First-principles data

r2SCAN+rVV10 predicts that orthorhombic Pbcn Hf₀.₅Zr₀.₅O₂ (clamped to the polar phase's (011) plane at +2% biaxial strain, in its own lowest orientation, one quasi-random Hf16Zr16O64 cell) has a V per cation of 36.51 Å3 and a half the trace of the in-plane stress tensor (tensile positive) of -1.8 GPa. r2SCAN+rVV10 gives non-polar orthorhombic Hf₀.₅Zr₀.₅O₂ (space group Pbcn) co-doped with 6.25 cat.% Mg and 12.5 cat.% Ta (stress-free, one quasi-random Hf13Zr13Ta4Mg2O64 cell) a V per cation of 36.09 Å3. r2SCAN+rVV10 gives rs-AlN with 4.17 cation% Zn and 4.17 cation% Ge (stress-free, one quasi-random Al44Zn2Ge2N48 cell) a V per cation of 16.64 Å3. r2SCAN+rVV10 gives polar orthorhombic (Pca21) Hf0.5Zr0.5O2 with Ba on 6.25% of the cation sites and Nb on 12.5% of the cation sites (stress-free, one quasi-random Hf13Zr13Nb4Ba2O64 cell, uniform polarization reversal through the tetragonal structure) a V/N_cation at the transition state of 34.55 Å3 and a calculated VBM–CBM gap (at the transition state) of 3.13 eV. r2SCAN+rVV10 predicts that cation-codoped polar orthorhombic HfO₂ containing Y (6.25% of cation sites) and V (6.25% of cation sites) (stress-free, one quasi-random Hf28Y2V2O64 cell) has a V per cation of 33.41 Å3 and a mean polar displacement of the anions from their fluorite sites of 0.252 angstrom. r2SCAN+rVV10 predicts that Gd:ZrO₂ in the antipolar Pbca phase, 12.5 cation% Gd, with compensating V_O on 3.12% of O sites (clamped to the polar phase's (111) plane at -2% biaxial strain, in its own lowest orientation, one quasi-random Zr28Gd4O62 cell) has a V per cation of 34.04 Å3 and a half the trace of the in-plane stress tensor (tensile positive) of -5.5 GPa. r2SCAN+rVV10 predicts that polar orthorhombic (Pca21) ZrO2 with Ca on 6.25% of the cation sites and compensating vacancies on 3.12% of the O sites ((111) film at 0% biaxial strain, one quasi-random Zr30Ca2O62 cell, lowest unconstrained path found for polarization reversal in 32 formula units) (remark: the polar phase is strongly distorted) has a V/N_cation at the transition state of 34.26 Å3 and a calculated VBM–CBM gap (at the transition state) of 3.76 eV. r2SCAN+rVV10 predicts that wurtzite-type GaN with beryllium substituted on 12.5% and hafnium on 12.5% of the cation sites (stress-free, one quasi-random Ga36Be6Hf6N48 cell, uniform polarization reversal through the layered hexagonal structure) has a V/N_cation at the transition state of 22.35 Å3, a c/a ratio in the transition-state geometry of 1.436 and a calculated VBM–CBM gap (at the transition state) of 1.43 eV. r2SCAN+rVV10 predicts that HfO₂:La (Pca2₁, 6.25% cation-site substitution, 1.56% of O sites vacant for charge balance) ((001) film at +3% biaxial strain, one quasi-random Hf30La2O63 cell, uniform polarization reversal with oxygen crossing the cation planes, through Pbcm) has a V/N_cation at the transition state of 34.10 Å3 and a calculated VBM–CBM gap (at the transition state) of 3.51 eV. r2SCAN+rVV10 predicts that rs-GaN with 25 cation% Zn and 25 cation% Ge (stress-free, one quasi-random Ga24Zn12Ge12N48 cell) has a V per cation of 18.89 Å3. r2SCAN+rVV10 predicts that cation-deficient wurtzite Al₀.₇₅Sc₀.₂₅N with 2.08% of cation sites vacant to compensate Si on 6.25% of cation sites ((0001) film at +2% biaxial strain, one quasi-random Al32Sc12Si3N48 cell, uniform polarization reversal through the layered hexagonal structure) has a V/N_cation at the transition state of 20.41 Å3, a c/a ratio in the transition-state geometry of 1.340 and a calculated VBM–CBM gap (at the transition state) of 2.22 eV. r2SCAN+rVV10 gives cation-codoped polar orthorhombic ZrO₂ containing La (3.12% of cation sites) and V (3.12% of cation sites) (stress-free, one quasi-random Zr30LaVO64 cell, uniform polarization reversal with the polar and spacer layers swapping roles) a V/N_cation at the transition state of 34.32 Å3 and a calculated VBM–CBM gap (at the transition state) of 2.46 eV. r2SCAN+rVV10 gives layered hexagonal (held flat) Al0.67Sc0.33N with P on 4.17% of the anion sites (stress-free, one quasi-random Al32Sc16P2N46 cell) a V per cation of 22.44 Å3 and a c-to-a ratio of 1.235. r2SCAN+rVV10 gives zinc blende GaN with Zn on 8.33% of the cation sites and Ge on 8.33% of the cation sites (stress-free, one quasi-random Ga40Zn4Ge4N48 cell) a V per cation of 22.65 Å3. r2SCAN+rVV10 predicts that wz-GaN with a cation-site Lu concentration of 33.3% ((0001) film at +2% biaxial strain, one quasi-random Ga32Lu16N48 cell, lowest unconstrained path found for polarization reversal in 48 formula units) has a V/N_cation at the transition state of 26.39 Å3, a c/a ratio in the transition-state geometry of 1.517 and a calculated VBM–CBM gap (at the transition state) of 1.88 eV. r2SCAN+rVV10 predicts that La:ZrO₂ in the antipolar Pbca phase, 6.25 cation% La, with compensating V_O on 1.56% of O sites (clamped to the polar phase's (111) plane at -2% biaxial strain, in its own lowest orientation, one quasi-random Zr30La2O63 cell) has a V per cation of 33.54 Å3 and a half the trace of the in-plane stress tensor (tensile positive) of -7.8 GPa. r2SCAN+rVV10 gives Mg-substituted polar orthorhombic Hf₀.₅Zr₀.₅O₂ with Mg on 3.12% of cation sites, having compensating vacancies on 1.56% and uncompensated vacancies on 1.56% of its O sites (stress-free, one quasi-random Zr16Hf15MgO62 cell) a V per cation of 33.39 Å3 and a mean polar displacement of the anions from their fluorite sites of 0.271 angstrom. r2SCAN+rVV10 predicts that cation-codoped polar orthorhombic HfO₂ containing Al (6.25% of cation sites) and Nb (6.25% of cation sites) (clamped to the polar phase's (001) plane at -2% biaxial strain, in its own lowest orientation, one quasi-random Hf28Al2Nb2O64 cell) has a V per cation of 32.83 Å3 and a half the trace of the in-plane stress tensor (tensile positive) of 0.7 GPa. r2SCAN+rVV10 gives wurtzite Al₀.₆₇Sc₀.₃₃N carrying Hf on the cation sublattice at 8.33% site occupancy and C on the anion sublattice at 8.33% site occupancy (stress-free, one quasi-random Al28Sc16Hf4C4N44 cell) a V per cation of 23.78 Å3, a c-to-a ratio of 1.475 and a u_avg (wurtzite internal parameter) of 0.4084. r2SCAN+rVV10 gives layered hexagonal GaN with its layers held flat and P on 2.08% of the anion sites (stress-free, Ga48PN47 cell) a V per cation of 22.65 Å3 and a c-to-a ratio of 1.441. r2SCAN+rVV10 predicts that wurtzite-type AlN with zinc substituted on 16.7% and silicon on 16.7% of the cation sites ((0001) film at -3% biaxial strain, one quasi-random Al32Zn8Si8N48 cell, uniform polarization reversal through the layered hexagonal structure) has a V/N_cation at the transition state of 20.00 Å3, a c/a ratio in the transition-state geometry of 1.702 and a calculated VBM–CBM gap (at the transition state) of 2.58 eV. r2SCAN+rVV10 gives layered hexagonal (held flat) Al0.75Sc0.25N with Hf on 6.25% of the cation sites and compensating vacancies on 2.08% of the cation sites (clamped to the wurtzite phase's (0001) plane at -3% biaxial strain, one quasi-random Al32Sc12Hf3N48 cell) a V per cation of 20.50 Å3, a c-to-a ratio of 1.478 and a half the trace of the in-plane stress tensor (tensile positive) of -38.5 GPa. r2SCAN+rVV10 gives Ti-doped Pbcn HfO₂ (6.25 cat.% Ti) (clamped to the polar phase's (001) plane at +2% biaxial strain, in its own lowest orientation, one quasi-random Hf30Ti2O64 cell) a V per cation of 37.37 Å3 and a half the trace of the in-plane stress tensor (tensile positive) of 12.4 GPa. r2SCAN+rVV10 gives antipolar orthorhombic (Pbca) Hf0.5Zr0.5O2 with Sn on 6.25% of the cation sites (clamped to the polar phase's (001) plane at 0% biaxial strain, in its own lowest orientation, one quasi-random Hf15Zr15Sn2O64 cell) a V per cation of 33.17 Å3 and a half the trace of the in-plane stress tensor (tensile positive) of -0.3 GPa. r2SCAN+rVV10 gives polar orthorhombic (Pca21) HfO2 with Sc on 12.5% of the cation sites and compensating vacancies on 3.12% of the O sites ((001) film at 0% biaxial strain, one quasi-random Hf28Sc4O62 cell, lowest unconstrained path found for polarization reversal in 32 formula units) a V/N_cation at the transition state of 33.61 Å3 and a calculated VBM–CBM gap (at the transition state) of 4.10 eV. r2SCAN+rVV10 predicts that wurtzite-type GaN with magnesium substituted on 16.7% and hafnium on 16.7% of the cation sites ((0001) film at 0% biaxial strain, one quasi-random Ga32Mg8Hf8N48 cell, lowest unconstrained path found for polarization reversal in 48 formula units) has a V/N_cation at the transition state of 24.62 Å3, a c/a ratio in the transition-state geometry of 1.614 and a calculated VBM–CBM gap (at the transition state) of 2.13 eV. r2SCAN+rVV10 gives Y-substituted m-phase HfO₂ (P21/c) with an Y cation fraction of 12.5% and a compensating O-vacancy fraction of 3.12% (clamped to the polar phase's (001) plane at +2% biaxial strain, in its own lowest orientation, one quasi-random Hf28Y4O62 cell) a V per cation of 35.07 Å3 and a half the trace of the in-plane stress tensor (tensile positive) of 0.2 GPa. r2SCAN+rVV10 gives Al₀.₆₇Sc₀.₃₃N:P (wurtzite, 2.08% of anion sites substituted) (stress-free, one quasi-random Al32Sc16PN47 cell, uniform polarization reversal through the layered hexagonal structure) a V/N_cation at the transition state of 22.21 Å3, a c/a ratio in the transition-state geometry of 1.268 and a calculated VBM–CBM gap (at the transition state) of 1.61 eV. r2SCAN+rVV10 gives Sc- and H-doped o-ZrO₂ (Pca2₁), Sc on 6.25% of cation sites and H on 3.12% of anion sites (stress-free, one quasi-random Zr30Sc2O62H2 cell, uniform polarization reversal through the tetragonal structure) a V/N_cation at the transition state of 33.82 Å3 and a calculated VBM–CBM gap (at the transition state) of 4.48 eV. r2SCAN+rVV10 predicts that antipolar orthorhombic (Pbca) HfO2 with Y on 6.25% of the cation sites and compensating vacancies on 1.56% of the O sites (clamped to the polar phase's (111) plane at -1% biaxial strain, in its own lowest orientation, one quasi-random Hf30Y2O63 cell) has a V per cation of 32.99 Å3 and a half the trace of the in-plane stress tensor (tensile positive) of -3.5 GPa. r2SCAN+rVV10 predicts that rock salt Zn0.67Mg0.33O with Se on 2.08% of the anion sites (stress-free, one quasi-random Zn32Mg16O47Se cell) has a V per cation of 19.38 Å3. r2SCAN+rVV10 predicts that polar orthorhombic (Pca21) HfO2 with Al on 12.5% of the cation sites and compensating vacancies on 3.12% of the O sites ((001) film at -2% biaxial strain, one quasi-random Hf28Al4O62 cell, uniform polarization reversal with the polar and spacer layers swapping roles) (remark: a more distorted form of the stress-free polar phase is lower) has a V/N_cation at the transition state of 31.88 Å3 and a calculated VBM–CBM gap (at the transition state) of 4.51 eV.